We ran HSE06+BSE on tetragonal Hf<sub>2</sub>N<sub>2</sub>O (space group #139) and found that its ground-state direct-exciton binding energy is 0.326 eV, its energy of the lowest optically active exciton is 3.015 eV and its BSE refractive index at 589 nm is 2.427.
When monoclinic Ag<sub>3</sub>NaS<sub>4</sub>Sr<sub>2</sub> (space group #8) is calculated with BEEF-vdW, the atomic volume is 23.8 Å3/atom.
We ran DFT-PBEsol on tetragonal diiron carbide (Fe<sub>2</sub>C) (space group #140) and found that its atomic volume is 8.4 Å3/atom.
When orthorhombic lead chloride is calculated with DFT-PBEsol, the θ<sub>D</sub>^el is 149.6 K. Experiment gives PbCl2 (Pnma) a Debye temperature of 148.7 K (orthorhombic, single crystal, 298 K, from elastic constants, isotropic Hill average from single-crystal elastic constants, Brillouin scattering).
We ran DFT-PBEsol on orthorhombic O<sub>8</sub>Si<sub>3</sub>Sn (space group #47) and found that its static ε<sub>r</sub> is 15.8.
We ran DFT-HSE06 on orthorhombic InPdSn (space group #46) and found that its formation energy is -0.50 eV/atom.
We ran DFT-PBEsol on rhombohedral CuGe<sub>2</sub>Sr (space group #166) and found that its atomic volume is 20.6 Å3/atom.
We ran DFT-PBEsol on TaIrSn (space group F-43m) and found that its Voigt–Reuss–Hill shear modulus is 80.36 GPa, its isotropic Young's modulus in the Voigt–Reuss–Hill (VRH) scheme is 212.6 GPa, its second-order elastic constant C<sub>11</sub> is 295.2 GPa, its second-order elastic constant C<sub>12</sub> is 151.9 GPa and its second-order elastic constant C<sub>44</sub> is 86.71 GPa.